Simulation summary

Crystal; Symmetry; System; Theory; Remark; Result
V2AlC(0001) on FeB(001); -; -; r2SCAN+rVV10; -; "work of separation (WoS) 5.45 J m-2; shortest nearest-neighbor distance across the interface 2.12 angstrom; contact potential difference V_CPD 0.22 eV"
Sr5Ni4Zn; C2/m; -; DFT (r2SCAN); -; "cohesive energy 2.91 eV/atom; total density of states (TDOS) at EF 0.65 per eV per atom; band-structure Sommerfeld coefficient γ_band 15.2 mJ/(mol K²); volumetric mass density 4.29 g/cc"
NbMnB4; P6/mmm; -; r2SCAN with spin–orbit coupling; -; "MCA constant -0.43 MJ/m³; E_MCA -0.14 meV per magnetic atom"
Cs2 Dy1 Pu2 S6; C2/m, monoclinic; -; hybrid DFT (HSE06); 4f levels left out; calculated smallest direct gap 0.48 eV
In2 Ti1; P4/mmm, tetragonal; -; DFT (r2SCAN); -; ΘCW 271 K
Fe1 Ir1 O6 Ti1; P-31c, trigonal; -; r2SCAN+U; -; "principal EFG component Vzz at the Ir site 8.60 ×10²¹ V/m²; EFG asymmetry parameter η at the Ir site 0.00; absolute value of the nuclear quadrupole coupling constant of iridium 170 MHz; highest-frequency Ir NQR line 84.8 MHz"
Fe8 Ir1; I4/mmm, tetragonal; -; r2SCAN with spin–orbit coupling; -; "MCA constant 1.71 MJ/m³; E_MCA 0.15 meV per magnetic atom; μ₀H_a 1.8 T; magnetic hardness parameter κ 0.61; theoretical maximum energy product 1158 kJ/m³"
film of a-NbYO4 on 4H-SiC; -; -; r2SCAN with hybrid band edges; "a learned potential made the glass; this method failed a lab check: barrier for electrons"; conduction band offset (NbYO4 relative to 4H-SiC) -0.13 eV
lithium iridate; C2/c, monoclinic; -; DFT (r2SCAN); -; "average QTAIM charge of Li 0.90 e; average QTAIM charge of Ir 1.64 e; average QTAIM charge of O -1.15 e"
Ca3TeO6; P21/c; interstitial O, in the growth that favours it most; r2SCAN with HSE06 band edges; -; formation energy in the +2 charge state with the Fermi level at the valence band maximum 0.92 eV
SrRhF6; P-1; -; DFT (r2SCAN); -; "depth of the opposite-spin VBM below the overall VBM 0.28 eV; spin splitting between the conduction band edges 2.16 eV"
Pd4 Ru1; I4/m, tetragonal; -; DFT (r2SCAN); With all its spins parallel, the crystal lies 14 meV per spin above this order in r2SCAN, which is far less than in the model. So its spins don't follow the model, and none of these values can be relied on; ΘCW -142 K
Au6 Ga3 Sr2; R-3c, rhombohedral; -; DFT (r2SCAN); -; "principal EFG component Vzz at the Au site 21.3 ×10²¹ V/m²; EFG asymmetry parameter η at the Au site 0.64"
Al5C3N; P63/mmc; N on C's site, site 4f at 1/3 2/3 0.14, in the growth that favours it most; r2SCAN with HSE06 band edges; further charges may be stable; formation energy for EF in the middle of the band gap -0.37 eV
B6 Ca1 O18 Sr6 Zr1; R-3, rhombohedral; lanthanum on the calcium site, at the allowed chemical potentials that minimize its formation energy; r2SCAN with HSE06 band edges; further charges may be stable; formation energy for EF in the middle of the band gap -0.35 eV
Fe4 Pd4 Pt1; I4/mmm, tetragonal; -; DFT (r2SCAN); -; "principal EFG component Vzz at the Pt site -6.00 ×10²¹ V/m²; EFG asymmetry parameter η at the Pt site 0.00"